Calculated properties

compound & symmetry & case & theory & remark & result \\
\hline
In4AlP4As & #160 & (11-20) biaxial strain, ε = +1% & GGA-PBEsol & - & volume per atom 25 Å³ per atom \\
LaV4Cu3O12 & #12 & - & PBE+U & - & total magnetic moment per atom 0.1 μB/atom \\
YPd2Al3 & #191 & - & GGA-PBEsol & - & bulk modulus 124 GPa \\
HfZrN2 & C2/m & - & PET-OMat-S (machine-learned potential) & - & volume per atom 12 Å³ per atom \\
CoNi5 & #189 & (0001) biaxial strain, ε = +1% & GGA-PBEsol & - & volume per atom 11 Å³ per atom \\
HgB2C8N8 & #164 & - & B3PW91 & - & calculated electronic band gap 6.7 eV \\
Nb6PdGa & #147 & - & SCAN+rVV10 & doubtful: it includes the strain energy of another functional's geometry & E_form -0.3 eV atom⁻¹ \\
CsAg2OCl & #123 & - & GGA-PBEsol & - & calculated electronic band gap 0.2 eV \\
Rb2GeBr3Cl2I & #8 & - & HSE06 & doubtful: it includes the strain energy of another functional's geometry & E_form -1.2 eV atom⁻¹ \\
MoNi4 & #87 & uniaxial strain ε = -1.5% along [110] & r²SCAN & - & electronic DOS in a window of about ±0.2 eV centered on the Fermi energy 0.989 states/eV per atom; E_strained − E_unstrained 1.898 meV per atom; uniaxial stress (tension positive) -3.275 GPa \\
Mo3Al2C & #213 & uniaxial strain ε = +1.6% along [111] & r²SCAN & - & volume per atom 14 Å³ per atom \\
Ga3PAs2 & #164 & - & GGA-PBEsol & - & E_form -0.1 eV atom⁻¹ \\
Sr2LaRuO6 & #2 & - & TM & - & total magnetic moment per atom 0.3 μB/atom \\
MnNiGe4 & #123 & - & GGA-PBEsol & - & electronic DOS in a window of about ±0.2 eV centered on the Fermi energy 0.566 states/eV per atom; spin polarization near the Fermi level -27.79 %; maximum local spin moment 0.442 μ_B \\
Sn4H8N2S2 & #15 & - & r²SCAN+rVV10+SOC & - & electron effective mass 0.66 mₑ \\
CoNiCu3 & #44 & at 10 GPa & GGA-PBEsol & - & volume per atom 10 Å³ per atom \\
FeCu3Ni3 & #107 & - & PET-OMat-S (machine-learned potential) & - & lowest zone-centre optic mode frequency (negative when imaginary) 83.73 cm^-1 \\
Hf2Ta3N4 & P-3m1 & - & r²SCAN & - & density ρ 14.77 g cm⁻³; ⟨dNN⟩ 2.207 Å; a 3.121 Å; lattice parameter c 12.74 Å; average first-shell bond length around the Ta site 2.217 Å \\
Ba2IrO4 & #139 & - & SevenNet-l3i5 (machine-learned potential) & - & bulk modulus 109 GPa \\
Co2Ga2Ge & P-3m1 & - & PET-OMat-S (machine-learned potential) & - & elastic stiffness constant C44 71.05 GPa; ν_VRH 0.283; polycrystalline longitudinal sound velocity 5.420 km/s; polycrystalline transverse sound velocity 2.982 km/s; θD from the mean sound velocity 412.9 K \\
LaNiSnGe2 & #107 & - & SevenNet-l3i5 (machine-learned potential) & - & E_form -0.6 eV atom⁻¹ \\
TaRe3S5Te3 & #6 & - & rev-vdW-DF2 & - & volume per atom 21 Å³ per atom \\
YSn2 & #63 & - & r²SCAN & - & volume per atom 26 Å³ per atom \\
EuSrTi2O6 & #121 & at 6 GPa & GGA-PBEsol & - & total magnetic moment per atom 0.7 μB/atom \\